Simulation summary

According to r²SCAN+rVV10, tetragonal Hf<sub>4</sub>Ge<sub>5</sub>Se<sub>5</sub> (I4/mmm, #139) has a calculated band gap of 0.0 eV.
At the DFT-r2SCAN level, a (100) slab of cubic thorium monophosphide (Fm-3m, #225) shows a surface energy of 0.9 J/m².
According to r²SCAN+D4, the (001) surface of Ta5Se2 (I4/mmm) has a work function of 3.8 eV.
At the r²SCAN+U+rVV10 level, orthorhombic nickel selenite (Pnma, #62) shows a net moment of 0.0 μB per atom.
At the DFT-r2SCAN level, a (101) slab of orthorhombic FeV<sub>7</sub>B<sub>8</sub> (Pmm2, #25) shows a surface energy of 3.9 J/m².
According to DFT-r2SCAN, Sc2AuAl3 (P4332) (no spin) has a calculated band gap of 0.0 eV.
At the DFT-HSE06 level, monoclinic Mg<sub>3</sub>Ba<sub>2</sub>F<sub>10</sub> (C2/m, #12) shows a calculated least direct gap of 9.50 eV.
At the DFT-HSE06 level, tetragonal GaAg<sub>5</sub>Si<sub>2</sub>O<sub>8</sub> (P-4, #81) shows a calculated least direct gap of 2.48 eV and a calculated band gap with spin-orbit coupling of 1.88 eV.
At the r²SCAN+D4 level, rhombohedral Bi<sub>4</sub>YTe<sub>2</sub> (R-3m, #166) shows an energy of formation of -0.6 eV per atom.
At the r²SCAN+rVV10 level, CaSnSe2 (P4/mmm) shows a volume of 26 Å³ per atom.
According to r²SCAN+U, hexagonal V<sub>2</sub>RbCsF<sub>6</sub> (P6<sub>3</sub>/mmc, #194) has a density of 4.29 g/cm³ and an energy above competing phases of 41 meV/atom.
According to DFT-r2SCAN, a neutral O vacancy (V<sub>O</sub>) in cubic WTaK<sub>2</sub>O<sub>6</sub> (Fm-3m, #225) has a change of the net moment by a vacancy of 1.19 μB.
At the DFT-HSE06 level, trigonal CuSiAsS (P3m1, #156) shows a calculated band gap of 1.0 eV.
At the the study of doping limits (r²SCAN, against HSE06's band edges) level, orthorhombic ZnMgAs<sub>2</sub> (Pca2<sub>1</sub>, #29) shows a p-type doping limit above the valence-band top of -0.41 eV and a n-type doping limit below the conduction-band bottom of 0.25 eV.
At the DFT-r2SCAN level, orthorhombic Ti<sub>2</sub>HfN<sub>3</sub> (Immm, #71) shows a bulk modulus of 280 GPa.
At the DFT-HSE06 level, trigonal PrClF<sub>2</sub> (P-3m1, #164) (remark: 4f levels left out) shows a calculated band gap of 7.1 eV.